crystal & symmetry & case & method & result \\
\hline
Fe5W3 & P4/mmm & under an applied pressure of 1.5 GPa & DFT-r2SCAN & lattice parameter a 2.986 Å; c-axis lattice parameter 11.68 Å; ρ 13.25 g/cm3; average distance from each atom to its closest neighbor 2.543 Å; minimum distance from W to its nearest neighbors 2.584 Å; maximum first-shell bond length around tungsten 3.039 Å \\
In2CCl2 & P-3m1 & - & DFT-PBEsol & K0 21 GPa \\